DFT results

| Crystal | Symmetry | Method | E_form [eV/atom] |
|---|---|---|---|
| Os7Sc4Ge6 | Im-3m, No. 229 | DFT (PBEsol) | -0.47 |
| In3MgSr4 | R-3m, No. 166 | DFT (r2SCAN) | -0.43 |
| m = 4 monophosphate tungsten bronze W2O8P | - | DFT (r2SCAN) | -2.34 |
| BeSiSb2 | I-42d, No. 122 | r2SCAN+rVV10 | 0.04 |
| Mo3Ca2O8 | P-1, No. 2 | r2SCAN+U | -2.47 |
| TlZnLa | P6_3/mmc, No. 194 | DFT (r2SCAN) | -0.46 |
| InSbSe | C2/m, No. 12 | r2SCAN+rVV10 | -0.35 |
| NdIn3B4O12 | R32, No. 155 | DFT (r2SCAN) | -2.52 |
| Mo2Mg4O9 | C2/c, No. 15 | r2SCAN+U | -2.55 |
| Cd3Na13 | Amm2, No. 38 | r2SCAN+rVV10 | 0.00 |
| Mn2VB4 | Immm, No. 71 | DFT (r2SCAN) | -0.63 |
| Ni2TiO4 (nickel orthotitanate) | Fd-3m, No. 227 | r2SCAN+U | -2.12 |
| SnTe2 (tin ditelluride) | R-3m, No. 166 | optB86b-vdW | -0.10 |
| Dy4Te3S4 | C2/m, No. 12 | r2SCAN+D4 | -2.00 |
| AlCdCuTe3 | Cc, No. 9 | hybrid DFT (HSE06) | -0.53 |
| monoclinic rubidium tantalate | - | DFT (r2SCAN) | -2.85 |